Compound	Space group	System	Method	Remark	Result
(010)-oriented C$_{12}$H$_{10}$N$_{2}$O$_{4}$SZn surface	C2/c	terminated by 2 O, with S, 2 O, a half-occupied layer of H, Zn, C$_{2}$H$_{2}$, C$_{2}$N$_{2}$ and C$_{4}$H$_{2}$ beneath	r2SCAN+rVV10	-	perpendicular relaxation of the outermost oxygen atoms away from the slab's central plane -0.29 angstrom
(001)-oriented NaP$_{15}$ surface	P$\bar{1}$	P-terminated, with 2 P, 2 P, P and P beneath, from the bulk band edges	r2SCAN+rVV10	-	EA 4.1 eV
Mg$_{0.133}$Zn$_{0.867}$O	P6$_{3}$mc	randomly mixed alloy	r²SCAN	-	atomic volume 12 A^3/atom
CuZnGaSe$_{3}$	Cm	Mg$_{\mathrm{Cu}}$ center	HSE	-	donor level (+1/0) above E$_{v}$ 1.18 eV; donor level (+1/0) below E$_{c}$ 0.01 eV
Rb$_{2}$Cd(SeO$_{3}$)$_{2}$	R$\bar{3}$m	O$_{\mathrm{i}}$ center	r2SCAN with HSE06 band edges	further charges may be stable	number of singly occupied orbitals in the 0 charge state 0.00; number of singly occupied orbitals in the -1 charge state 1; number of singly occupied orbitals in the -2 charge state 0.00
(110)-oriented PZT 50/50 surface	I4mm	ZrTiO$_{4}$-terminated, with Pb$_{2}$O$_{2}$ beneath, from the bulk band edges	r²SCAN	-	ionisation energy 5.2 eV
(0001)-oriented Bi$_{2}$NiGaO$_{6}$ surface	R3	Ni-terminated, with 3 O beneath	r²SCAN	-	work function φ 4.9 eV
(001)-oriented Ag$_{5}$InF$_{8}$ surface	C2/m	terminated by a half-occupied layer of Ag, with F beneath, from the bulk band edges	HSE	-	ionisation energy 7.5 eV
(110)-oriented ordered Hf$_{0.5}$Ti$_{0.5}$N surface	P4/mmm	HfTiN$_{2}$-terminated, with HfTiN$_{2}$ beneath	r²SCAN	-	perpendicular relaxation of the outermost hafnium atoms away from the slab's central plane -0.06 angstrom; perpendicular relaxation of the outermost titanium atoms away from the slab's central plane -0.21 angstrom; perpendicular relaxation of the outermost nitrogen atoms away from the slab's central plane 0.03 angstrom
ordered Mg$_{0.75}$Hg$_{0.25}$S	Pmn2$_{1}$	S$_{\mathrm{i}}$ center	r2SCAN with HSE06 band edges	further charges may be stable	300 K emission peak width (FWHM) for capture of a VBM hole by the -2 charge state 0.44 eV
(201)-oriented Sr$_{3}$La$_{4}$O$_{9}$ surface	Cc	La-terminated, with 2 O and LaO beneath, from the bulk band edges	r²SCAN	-	ionisation energy 3.9 eV
HfS3	Cmcm	(130) surface, ending in S over S and HfS, from the bulk band edges	HSE	-	ionisation energy 6.2 eV
diamond-cubic germanium	Fd$\bar{3}$m	Si$_{\mathrm{Ge}}$–As$_{\mathrm{Ge}}$	HSE	-	complex binding energy (isolated defects minus complex) for Fermi level at the valence band maximum -0.01 eV; complex binding energy (isolated defects minus complex) for Fermi level in the middle of the gap -0.01 eV; complex binding energy (isolated defects minus complex) for Fermi level at the conduction band minimum -0.01 eV; complex binding energy (isolated defects minus complex) for neutral defects -0.01 eV
Co2FeSi	Fm-3m	(111) surface, ending in Fe over Co	r²SCAN	-	work function φ 3.9 eV
(102)-oriented La$_{2}$Zn$_{2}$SbAsO$_{2}$ surface	P4mm	Zn-terminated, with O and As beneath, from the bulk band edges	HSE	-	EA 3.1 eV
zincblende boron nitride	-	interstitial Na (Na$_{\mathrm{i}}$) diffusion, q = +1	RPA+ on HSE06's orbitals	this method missed its lab check	activation energy for 3D migration 2.05 eV